At the DFT (PBEsol) level, Bi₂AlScO₆ (Cm) (remark: doubtful: the cell and its end members may not have kept one structure) shows a mixing energy relative to ScBiO₃ and AlBiO₃ in the C2/m structure of 20.03 meV/atom.